r2SCAN+rVV10 gives a substrate-free ZrO₂ film 2 cation layers thick, cut parallel to the (110) plane of the tetragonal P42/nmc crystal (indices referred to a 3.6 × 3.6 × 5.2 Å cell, in-plane lattice parameters optimized, as-cut areas used, clean surfaces, symmetry-constrained) (remark: not checked against measurements; the film left that phase as it relaxed, and what it became depends on the search) a slab energy in excess of the bulk crystal divided by the total area of both surfaces of 2.383 J/m2, an energy with respect to the bulk monoclinic (P21/c) phase of 2028.4 meV per cation and an absolute electrostatic potential energy difference between the vacuum regions on either side of the slab of 0.00 eV. PBEsol on r2SCAN+rVV10 geometries predicts that a substrate-free HfO₂ film 8 cation layers thick, cut parallel to the (112) plane of the tetragonal P42/nmc crystal (Miller indices referred to a 3.6 × 3.6 × 5.2 Å cell, 5 H₂O adsorbed per 36 Å² surface cell on each side) (remark: not checked against measurements; the film left that phase as it relaxed, and what it became depends on the search) has a slab energy in excess of the bulk crystal and free H₂O at 0 K, divided by the total area of both surfaces of -1.279 J/m2 and a formation energy relative to monoclinic P21/c bulk and gas-phase H₂O at 0 K of -228.0 meV per cation.